DFT results

Within DFT (r2SCAN), Ga_Ta in a-TaB2 (site-averaged) (remark: not checked against measurements; a learned potential made the glass; only 2 sites gave a value; sites were chosen for an easy hop of the host's atom) is found to have a binding energy to a neighbouring Ta vacancy (positive if they attract) of 0.32 eV.
Be on Ta's site in amorphous Ta40W35Si25 (mean over sites) was studied in RPBE on r2SCAN geometries (remark: not checked against measurements; a learned potential made the glass; only 2 sites gave a value; sites were chosen for an easy hop of the host's atom), where its binding energy to a neighbouring Ta vacancy (positive if they attract) equals -0.13 eV, its barrier to hop into a neighbouring Ta vacancy equals 0.23 eV and its activation energy of the vacancy hop relative to Ta's own (barrier difference less binding) equals -0.47 eV.
Within RPBE on r2SCAN geometries, Si_Ta in a-Ir45Ta55 (site-averaged) (remark: not checked against measurements; a learned potential made the glass; only 2 sites gave a value; sites were chosen for an easy hop of the host's atom) is found to have a binding energy to a neighbouring Ta vacancy (positive if they attract) of -0.64 eV and a barrier to hop into a neighbouring Ta vacancy of 0.56 eV.
Within RPBE on r2SCAN geometries, Ge on Ta's site in amorphous Ta50Si20N30 (mean over sites) (remark: not checked against measurements; a learned potential made the glass; some hops differ from the host atom's; sites were chosen for an easy hop of the host's atom) is found to have a binding energy to a neighbouring Ta vacancy (positive if they attract) of 0.36 eV.